Computed values

(Zn, Zr)-codoped w-Al$_{0.75}$Sc$_{0.25}$N with Zn on 2.08% and Zr on 2.08% of cation sites, zero stress, single Al$_{34}$Sc$_{12}$ZrZnN$_{48}$ SQS, homogeneous polarization switching via the nonpolar h-BN-like phase by DFT (LDA) (remark: not checked against measurements) -> transition-state energy for polarization switching, relative to the initial polar state 75.8 meV per formula unit, energy of the switched state referenced to the as-built state, dopants staying on the same sites 6.0 meV per formula unit, P$_{sp}$ (half the switching charge along c) 114.9 μC cm⁻²
zircon-type HfSiO$_{4}$, Mn$_{Hf}$, charge 0, spin 3/2, about C2v symmetry, nucleus: Hf with 8 O at 2.09 to 2.27 Å, 3.47 Å from the atom with the most spin, mean of 2 alike by r2SCAN on HSE06 geometries -> local spin population from Voronoi analysis 0.001 electrons
Ge–H bond of GeH$_{2}$(SiH$_{3}$)–H, a SiGe cluster model, cleaved by OH⁻ with N(CH$_{3}$)$_{4}$⁺ in water, 3 additional explicit water molecules, 1 M preassociated etchant, alternative associative pathway, not the lowest path found by ωB97M-V/C-PCM//B3LYP-D4 (remark: this method missed its lab check; ωB97M-V's barriers for Ge and SiGe are far above those from measured etch rates) -> Δ‡G at 25 °C (greatest increase from the reactants or any preceding local minimum) 124.5 kJ/mol
aminated (001) surface of monoclinic HfO$_{2}$ with 3.8 bridging NH$_{2}$ and 3.8 bridging OH groups per nm², O atom (bonded to C, and to Hf of the surface; accepting an H bond from N) of intact adsorbed CO2, at a coverage of 0.95/nm² by PBEsol ΔSCF on r2SCAN+rVV10 geometries (remark: its lab check passed, but had no case like this; the surface is metastable, as it has a lower form; at best metastable, as a reacted form is lower) -> O 1s core ionization energy (relative to the vacuum level of the surface with no adsorbate, calibrated using one experimental peak) 535.92 eV, O 1s relative binding energy (substrate line set to zero) 1.11 eV